Simulation summary

GaNbO$_4$ (space group C2/m, no. 12) by DFT-r2SCAN -> minimum pair distance r$_{min}$ around Ga sites 1.894 Å
CsGaTe$_2$ (space group C2/c, no. 15) by DFT-PBEsol -> minimum pair distance r$_{min}$ around Ga sites 2.634 Å